{"formula": "hexagonal ZnIn2S4", "sg": "P63mc", "xc": "r²SCAN+rVV10 and r²SCAN", "strongest infrared line [cm-1]": 234, "strongest infrared line's intensity [km/mol]": 633, "total infrared intensity [km/mol]": 2324, "highest polar longitudinal frequency [cm-1]": 384}
{"formula": "Ba2SrIn2O6", "sg": "I4/mmm", "xc": "r2SCAN", "strongest infrared line [cm-1]": 245, "strongest infrared line's intensity [km/mol]": 1872, "total infrared intensity [km/mol]": 7107, "highest polar longitudinal frequency [cm-1]": 635}
{"formula": "NaTbGeO4", "sg": "Pnma", "xc": "r2SCAN", "strongest infrared line [cm-1]": 647, "strongest infrared line's intensity [km/mol]": 561, "total infrared intensity [km/mol]": 4018, "highest polar longitudinal frequency [cm-1]": 854}
{"formula": "SrAl2O(BO3)2", "sg": "R-3c", "xc": "r2SCAN", "strongest infrared line [cm-1]": 1277, "strongest infrared line's intensity [km/mol]": 5079, "total infrared intensity [km/mol]": 9075, "highest polar longitudinal frequency [cm-1]": 1406}
{"formula": "Nb2Co2AlSb", "sg": "I-42d", "xc": "r2SCAN", "strongest infrared line [cm-1]": 259, "strongest infrared line's intensity [km/mol]": 1806, "total infrared intensity [km/mol]": 4983, "highest polar longitudinal frequency [cm-1]": 350}
{"formula": "AgAuCr2Se4", "sg": "P-6m2", "xc": "r²SCAN and PBEsol+U", "strongest infrared line [cm-1]": 275, "strongest infrared line's intensity [km/mol]": 611, "total infrared intensity [km/mol]": 701, "highest polar longitudinal frequency [cm-1]": 309}
{"formula": "K3(SeO4)F", "sg": "I4/mcm", "xc": "r2SCAN", "strongest infrared line [cm-1]": 871, "strongest infrared line's intensity [km/mol]": 812, "total infrared intensity [km/mol]": 2352, "highest polar longitudinal frequency [cm-1]": 918}
{"formula": "BaPdWO6", "sg": "P312", "xc": "r2SCAN", "strongest infrared line [cm-1]": 473, "strongest infrared line's intensity [km/mol]": 5346, "total infrared intensity [km/mol]": 8329, "highest polar longitudinal frequency [cm-1]": 687}
{"formula": "KNiAl2(PO4)3·2H2O", "sg": "C2/c", "xc": "r²SCAN+U and HSE06", "strongest infrared line [cm-1]": 3549, "strongest infrared line's intensity [km/mol]": 1962, "total infrared intensity [km/mol]": 18168, "highest polar longitudinal frequency [cm-1]": 3572}
{"formula": "Mg2Pt3O8", "sg": "C2/m", "xc": "r2SCAN", "strongest infrared line [cm-1]": 512, "strongest infrared line's intensity [km/mol]": 1346, "total infrared intensity [km/mol]": 6815, "highest polar longitudinal frequency [cm-1]": 722}
{"formula": "SrCoTeO5", "sg": "C2/c", "xc": "r²SCAN+U and HSE06", "strongest infrared line [cm-1]": 278, "strongest infrared line's intensity [km/mol]": 864, "total infrared intensity [km/mol]": 5293, "highest polar longitudinal frequency [cm-1]": 780}
{"formula": "SrAg2TiS4", "sg": "I222", "xc": "r2SCAN", "strongest infrared line [cm-1]": 386, "strongest infrared line's intensity [km/mol]": 1225, "total infrared intensity [km/mol]": 3596, "highest polar longitudinal frequency [cm-1]": 440}
{"formula": "Na2PdP2O7", "sg": "C2/c", "xc": "r2SCAN", "strongest infrared line [cm-1]": 1010, "strongest infrared line's intensity [km/mol]": 1607, "total infrared intensity [km/mol]": 6424, "highest polar longitudinal frequency [cm-1]": 1230}
{"formula": "NiPd(BO3)2", "sg": "R-3", "xc": "r²SCAN+U and HSE06", "strongest infrared line [cm-1]": 1229, "strongest infrared line's intensity [km/mol]": 6735, "total infrared intensity [km/mol]": 8894, "highest polar longitudinal frequency [cm-1]": 1356}
{"formula": "Tl2GeS3", "sg": "P-1", "xc": "r²SCAN+rVV10 and r²SCAN", "strongest infrared line [cm-1]": 417, "strongest infrared line's intensity [km/mol]": 331, "total infrared intensity [km/mol]": 1918, "highest polar longitudinal frequency [cm-1]": 438}
{"formula": "FeGaF5", "sg": "Immm", "xc": "r²SCAN+U and HSE06", "strongest infrared line [cm-1]": 578, "strongest infrared line's intensity [km/mol]": 513, "total infrared intensity [km/mol]": 1861, "highest polar longitudinal frequency [cm-1]": 715}